First-principles data

A neutral V_Mn center in cubic manganese hexafluorozirconate (periodic cell with 32 atoms) was studied in DFT (PBEsol), where its calculated largest spacing between adjacent energy levels near the Fermi level equals 1.712 eV and its calculated HOMO-LUMO energy gap ΔEHL equals 0.000 eV.

As measured, undoped Al2Te3 (phase not stated) has a band gap of 2.5 eV. A Mg_Al center (site 2 of 2) in Al2Te3 (dialuminum tritelluride) (space group R3) (25% Mg doping) was studied in rVV10, where its calculated largest spacing between adjacent energy levels near the Fermi level equals 0.274 eV and its calculated HOMO-LUMO energy gap ΔEHL equals 0.000 eV.

Within DFT (PBEsol), a neutral Te_Bi center in a sheet of Bi2 Ge1 Te4 (28-atom simulation cell, biaxially strained in-plane by +1%) (remark: doubtful: the moment doesn't fit the electron count, so bands are partly filled on this k-mesh) is found to have a calculated largest spacing between adjacent energy levels near the Fermi level of 0.522 eV and a calculated HOMO-LUMO energy gap ΔEHL of 0.000 eV.

Experimentally, undoped AlN (P63mc) has a band gap of 6.02 eV. Within PBE0, a Si_N center in w-aluminium nitride (1 out of 18) is found to have a calculated largest spacing between adjacent energy levels near the Fermi level of 2.207 eV, a calculated HOMO-LUMO energy gap ΔEHL of 0.000 eV, a net spin magnetic moment per cell of 1 μ_B and a largest local magnetic moment (spin contribution) of 0.231 μ_B.